* tin ditelluride [No. 164], (0001) face, 5.7 Å film: DFT (PBEsol) vacuum work function 5.52 eV
* RuCu4Al10 [I4/mmm], neutral C interstitial, 30-atom cell, from the pure elements: DFT (PBEsol) (remark: doubtful: a reported test of magnetic order or of stability may not show what is said of it) formation enthalpy 1.41 eV